RPBE gives O at the Σ3 (110) twist grain boundary in bcc Mo (1.19 solute atoms per nm²) (remark: the same calculation in r2SCAN missed its lab check) a minimum segregation energy over all sites, relative to the most stable bulk Mo site (negative if bound) of -1.27 eV.